In2Al3PAs4 (No. 119), shear strain of +3.6% between the [001] and [100] directions | DFT (r2SCAN) (remark: without LO-TO splitting) | highest optical phonon frequency at Γ 413 1/cm
Pb3Sn3Se2Te4 (No. 12), biaxially strained by +1.5% in the (010) plane | DFT (r2SCAN) (remark: without LO-TO splitting) | highest optical phonon frequency at Γ 131 1/cm
TiMo2 (No. 69) | vdW-DF2 (remark: without LO-TO splitting) | highest optical phonon frequency at Γ 228 1/cm
kesterite-type Cu2ZnGeTe4, uniaxial [100] strain of +2% | DFT-PBEsol (remark: without LO-TO splitting) | highest optical phonon frequency at Γ 210 1/cm
Sr3PbO4 (No. 38) | DFT-PBEsol (remark: without LO-TO splitting) | highest optical phonon frequency at Γ 277 1/cm
CrCuTe4 (P2/m), -3% biaxial strain in the (100) plane | MACE-MPA-0 (machine-learned potential) (remark: without LO-TO splitting) | highest optical phonon frequency at Γ 213 1/cm
BaInGa3 (I-4m2), +2% biaxial strain in the (001) plane | DFT-PBEsol (remark: without LO-TO splitting) | highest optical phonon frequency at Γ 200 1/cm
YNiHgGe2 (I-4m2), +2.25% biaxial strain in the (001) plane | HISS (remark: without LO-TO splitting) | highest optical phonon frequency at Γ 288 1/cm